When interstitial O in amorphous In-Zn oxide (In:Zn = 1:3) (at a site where it rests at charge 0 as a peroxide ion, with O bonded to Zn at 1.94 Å, Zn at 2.08 Å, Zn at 2.15 Å, and O bonded to Zn at 1.99 Å, Zn at 2.14 Å, Zn at 2.29 Å) is calculated with HSE06 (remark: a learned potential made the glass; not checked against measurements, and a related check on crystals missed; the RPA puts such levels lower in energy; one site in one model; includes a lasting rearrangement of the glass), the (0/−2) transition level below the conduction band is 0.52 eV.
We ran DD-PBE0 on HSE06 geometries on the F(O)–N(O) center in monoclinic HfO2 [P2_1/c, no. 14] (charge +1, spin 1/2, on the O site with 3 Hf at a mean 2.08 Å and the O site with 3 Hf at a mean 2.08 Å, about C1 symmetry, nucleus: N with 3 Hf at 2.10 to 2.18 Å, part of the defect and with the most spin) (remark: this charge is never the stable one) and found that its ¹⁴N Fermi contact hyperfine constant is 15.8 MHz, its ¹⁴N dipolar HFCC A_dip (A∥ = A_iso + 2A_dip) is 36.0 MHz, its e²Qq/h (¹⁴N) is 6.65 MHz and its site spin magnetisation (Voronoi-cell integration) is 0.842 electrons.
We ran HSE06 on r²SCAN geometries on an O atom (bonded to 1 In, 1 Ga and 2 Zn; to 2 In and 2 Zn without the defect; 2.94 Å from the defect) at interstitial H (charge +1; as a hydroxyl; nearest metals Zn at 2.3 Å, Zn at 2.3 Å, Zn at 2.7 Å, Zn at 2.7 Å and Ga at 2.8 Å) in amorphous InGaZnO_x (In/Ga/Zn molar ratio 2/1/3) (remark: such values missed their lab check; a learned potential made the glass; the sign means little, as η is near 1) and found that its nuclear quadrupole coupling constant C_Q of ¹⁷O is -2.09 MHz.
We ran r2SCAN on an In atom (with a share of the trapped electrons; neighbours O at 2.13, 2.25, 2.28 and 2.32 Å; nearest metal Zn at 2.62 Å; 4.24 Å from the defect) at interstitial H (charge -1; as a hydroxyl; nearest metals Zn at 2.5 Å, Zn at 2.5 Å, Zn at 2.6 Å, Zn at 2.6 Å and In at 2.7 Å) in amorphous InZnO_x (In/Zn = 1/2) (remark: a learned potential made the glass; it may ionize in a larger cell; metals trap two of the electrons, and in HSE06 such forms are almost never as stable as charge +1) and found that its gain ΔNs in sphere-integrated s-state occupation, referenced to the same atom in the defect-free system is 0.17.
We ran r²SCAN+rVV10 on tetragonal ZrO2 (P42/nmc) in which yttrium takes 6.25% of the metal sites by successively filling neighboring metal planes normal to the polar phase's c axis and is compensated by vacancies at 1.56% of the oxygen positions (relaxed lattice, Zr30Y2O63 simulation cell) and found that its direction-averaged optical permittivity is 5.03.
We ran PW6B95-D3(BJ)//ωB97X-D3(BJ) on the gas-phase reaction between AlF3 and SiCl3 yielding AlF2 and SiCl3F by abstraction (remark: the same calculation in ωB97M-V missed its lab check on activation energies; a lower saddle may exist) and found that its 298 K activation enthalpy for the doublet channel measured from the separated-reactant asymptote is 14.6 kJ mol⁻¹.
When F at the Σ7 (321)[-111] symmetric tilt grain boundary in bcc Mo (interstitial, 2.69 solute atoms per nm²) is calculated with LAK + Landauer transport (remark: the same calculation in r2SCAN missed its lab check on pure metals' clean boundaries; may not be converged), the solute-induced increase in specific grain boundary resistance is 0.258 fΩ m², the RA is 1.06 fΩ m², the mean electron reflectivity is 54.8 % and the area-normalised Landauer conductance, G/A is 0.5170 ×10¹⁵ S/m².
We ran r²SCAN+SOC + Boltzmann transport with a constant mean free path on LiPtGa2 [Fm-3m, no. 225] (r2SCAN-optimized geometry) (remark: the same calculation in r2SCAN missed its lab check) and found that its Hall carrier density at 295 K from the absolute value of the average Hall coefficient is 2.59 ×10²² cm⁻³ and its μH(295 K) per nm of mean free path is 2.04 cm²/(V s).